DFT results

Q: What does ωB97M-V/SMD//B3LYP-D4 with no outer waters give for the [TiF$_{2}$(OH)$_{2}$(H$_{2}$O)$_{2}$]⁻ anion in water (spin-1/2, in a distorted octahedral environment)?
A: The partial charge on Ti from IAO population analysis is 1.36 e, the average intrinsic atomic orbital (IAO) charge per F ligand is -0.66 e, the average net charge per water ligand from IAO population analysis is 0.10 e, the average IAO charge per hydroxide ligand is -0.62 e, the highest IAO charge on any H atom is 0.424 e and the spin population ρ$_{s}$(Ti) is 0.97.